First-principles data

Ba2Cu2STeSe (space group Cm) (+2% biaxial strain in the (001) plane) was studied in r²SCAN, where its lowest optical phonon at the zone centre (negative if imaginary) equals 28.77 cm⁻¹.